BaZnOTe (P6₃mc)
functional: r2SCAN+rVV10
mean phonon frequency (Ba): 98 cm-1
mean phonon frequency (Zn): 148 cm-1
mean phonon frequency (O): 348 cm-1
mean phonon frequency (Te): 104 cm-1

orthorhombic tin(II) selenide (Pnma), at 300 kelvin
functional: r2SCAN+rVV10
lattice thermal conductivity: 1.7 W/(m K)
isotopically pure lattice thermal conductivity: 1.8 W/(m K)
lattice thermal conductivity in 100 nm grains: 1.4 W/(m K)
lattice thermal diffusivity: 1.2 mm²/s
isochoric heat capacity: 1.48 MJ/(m³ K)
heat capacity weighted anharmonic linewidth percent of frequency: 1.8
experiment: thermal conductivity 0.02 W/(cm K) (orthorhombic distorted rock salt, 300 K)

Ge₃TeSe₂ (P3m1), holes
functional: HSE06 + SOC
highest power factor over relaxation time (with a coefficient of at least 100 microvolt per K, 300 K): 9.5 ×10¹⁰ W/(m K² s)
highest power factor over relaxation time (with a coefficient of at least 100 microvolt per K, 600 K): 42 ×10¹⁰ W/(m K² s)

Y₂O₂(CN₂) (yttrium dioxymonocyanamide) (P6₃/mmc)
functional: r²SCAN
energy above hull: 0.0 meV/atom
cohesive energy: 6.84 eV/atom
density: 4.26 g/cm³